Formula  Symmetry  System  Method  Remark  Result
α-cristobalite SiO2(101) with 4.9 single silanols per nm²  -  C atom (in C6H18N3O3Sn; bonded to 3 H and N; one of 5 alike) of the adsorbed product of the step O-Sn(NMe2)3* + O3 → O-Sn(NMe2)2(NMeCH2-OOOH)* (earlier: Sn(NMe2)4 binds at O-H and loses NMe2 as HNMe2), coverage 0.61 per nm²  r2SCAN ΔSCF on r2SCAN+rVV10 geometries  its lab check passed, but had no case like this; the product may have lower forms  C 1s binding energy (referenced to the vacuum level of the adsorbate-free surface, calibrated to one measured line) 291.37 eV
amorphous InGaZnO4 of low density (4.75 g/cm³)  -  Zn atom (with a share of the trapped electrons; neighbours O at 1.91, 2.00 and 2.12 Å; nearest metal In at 2.63 Å; 4.03 Å from the defect) at interstitial H (charge -1; as a hydroxyl; nearest metals Zn at 2.4 Å, In at 2.7 Å, Ga at 3.0 Å, Zn at 3.4 Å and Zn at 4.0 Å)  HSE06 on r2SCAN geometries  such values missed their lab check; a learned potential made the glass; metals trap two of the electrons, and in HSE06 such forms are almost never as stable as charge +1; includes a lasting rearrangement of the glass  ⁶⁷Zn C_Q -19.7 MHz; quadrupolar asymmetry parameter η_Q 0.79
clean Mo(110)  -  isopropoxodimethylaluminium adsorbed, 1.12 nm² cell, gas at 10 Pa  transition-state theory on r2SCAN+rVV10  -  log10 of the equilibrium site occupancy (fraction of sites) by the intact molecule at 250 °C, neglecting reactions 0.0
InGaZnO4 (R3m) containing 1.4×10²¹ cm⁻³ of Sn_Ga defects (11.1% of Ga sites)  -  crystal with Ga and Zn in separate layers, periodic array of neutral dopants, at the undoped r2SCAN lattice, no spin-orbit coupling  r2SCAN  the same calculation in HSE06 missed its lab check  calculated doped-minus-undoped band gap difference using the host-like band edges -0.147 eV
ferroelectric orthorhombic hafnium oxide  -  point defect F_{O}, charge 0, spin 1/2, on the O site with 3 Hf at a mean 2.10 Å, about C1 symmetry, nucleus: Hf with 7 O at 2.07 to 2.19 Å, 3.3 Å from the atom with the most spin  r2SCAN on HSE06 geometries  this charge is never the stable one; the electron may be partly the host's own  net spin within the atom's Voronoi cell 0.070 electrons
the reaction MoO2(NH)* → MoO2* + NH* on Mo/N-terminated β-Mo2N(001)  -  -  optB88-vdW//rev-vdW-DF2  this method puts whole depositions too far uphill  ΔE_r (each adsorbed species calculated separately) -0.39 eV
monoclinic ZrO2  P21/c  interstitial F next to interstitial H, charge 0, C1 symmetry, local vibrational mode: the 2nd highest of 2, a bend or wag of H across its bond to O  r2SCAN  the structure may be metastable in r2SCAN  harmonic isotopic shift on replacing ¹⁶O with ¹⁸O at a site 0.97 Å from the defect's H -4.6 cm^-1
SiH3N(C(CH3)(NCH3))(CH3) adsorbed on Ru(10-15)  -  -  r2SCAN+rVV10//rev-vdW-DF2  the same calculation in rev-vdW-DF2 missed its lab check  energy of adsorption (negative = exothermic) -5.27 eV; formation energy (gas-phase reference states: CH4, NH3, SiH4, H2) -0.40 eV
hexagonal La2O3  P-3m1  Mn on La's site, net spin 4 μB at charge 0 and 5 μB at charge -1  HISS  a lower electronic state was found; the host also self-traps holes; such values missed their lab check  vertical emission energy for radiative hole capture at charge state -1 0.53 eV; Franck-Condon photoionization energy for hole release from charge 0 5.30 eV
β-silicon nitride  -  point defect Al_{i}  DD-RSH-CAM  the guest may have taken a host atom's site  d_NN(Al–N) at q = 0 1.76 angstrom; d_NN(Al–N) at q = -1 1.78 angstrom
diamond cubic Si  Fd-3m  Tl on Si's site, charge 0, spin 1/2, about C3v symmetry, nucleus: Si with 4 Si at 2.35 to 2.36 Å, 5.82 Å from the atom with the most spin, mean of 3 alike  HSE06  probably depends on the cell's size; the isotropic part lacks core polarization  isotropic HFCC of ²⁹Si -2.78 MHz; anisotropic HF interaction constant b for ²⁹Si (defined by A∥ = a + 2b) -1.76 MHz
an extra C atom in amorphous Ta36Si14N50  -  in one cell, at the most stable site, with nearby atoms Si 1.91, Ta 2.09, Ta 2.25, Ta 2.29, Ta 2.30 Å away  r2SCAN  a learned potential made the glass  vibrational frequency ν_min of C (lowest of 3 modes, fixed host) 399 cm^-1; C local vibrational mode (LVM) frequency (middle of three, fixed host) 624 cm^-1; carbon vibrational wavenumber in the fixed host (highest of three modes) 659 cm^-1